First-principles data

4H-silicon carbide, hydrogen interstitial neighboring the nitrogen interstitial, lowest-energy structure taken separately for each charge / DD-r2SCAN (remark: not checked against measurements) / lowest eigenvalue of the elastic dipole tensor in charge state 0 (positive for lattice expansion) 9.5 eV / intermediate principal elastic dipole component, charge 0 (sign convention: positive = expansive) 10.6 eV / largest eigenvalue of the defect force-dipole tensor at charge 0 (positive when the defect expands the lattice) 35.6 eV
monoclinic HfO2 [P21/c], W on Hf's site next to interstitial H, in its lowest form at each charge / DD-r2SCAN (remark: the supercell may bias an open shell's anisotropy; not checked against measurements) / lowest eigenvalue of the elastic dipole tensor in charge state 0 (positive for lattice expansion) -5.2 eV / intermediate principal elastic dipole component, charge 0 (sign convention: positive = expansive) -2.4 eV / largest eigenvalue of the defect force-dipole tensor at charge 0 (positive when the defect expands the lattice) -0.5 eV